Calculated properties

Crystal  Space group  Method  Remark  Formation energy per atom [eV per atom]  experiment
ilmenite zinc metastannate  -  GGA-PBEsol  -  -1.6  -
La3Zn4Si2  P-62m  HSE06  -  -0.5  -
ZrTeS₄  P2/m, No. 10  r2SCAN+rVV10  doubtful: it includes the strain energy of another functional's geometry  -0.9  -
SrSiF₆ (strontium fluorosilicate)  R3̄, No. 148  RPA@r2SCAN  -  -3.7  -
SnSe (tin(II) selenide)  Pm3̄m, No. 221  HSE06  doubtful: it includes the strain energy of another functional's geometry  -0.1  SnSe (Pnma): formation enthalpy -88.7 kJ/mol (298.15 K)
CaCuPH  P6₃mc, No. 186  RPA@r2SCAN  -  -0.5  -
Rh7Co  I4/mmm  HSE06  doubtful: it includes the strain energy of another functional's geometry  -0.1  -
ScTiPd₆  P4/mmm, No. 123  vdW-DF2  doubtful: it includes the strain energy of another functional's geometry  -0.6  -
HfO₂ (hafnium dioxide)  P4₂/nmc, No. 137  r²SCAN  -  -3.9  HfO2 (phase not stated): formation enthalpy -3.92 eV/atom (298 K)
Ti₃Pt₂NiSi₃  Cm, No. 8  revTPSS  doubtful: it includes the strain energy of another functional's geometry  -0.8  -
Au₂CuSn  R3m, No. 160  BEEF-vdW  -  0.0  -
C₆H₁₂CuN₂O₈  P1̄, No. 2  r²SCAN  doubtful: it includes the strain energy of another functional's geometry  -0.6  -
Sc₄AgGa₂In  R3̄m, No. 166  PET-OMat-S (machine-learned potential)  -  -0.5  -
Cd3Mg3Se2Te4  Cm  optPBE-vdW  doubtful: it includes the strain energy of another functional's geometry  -0.8  -
Ca₂CuF₈  C2/m, No. 12  SevenNet-l3i5 (machine-learned potential)  -  -2.7  -
Pd3In4  C2/m  GGA-PBEsol  -  -0.4  -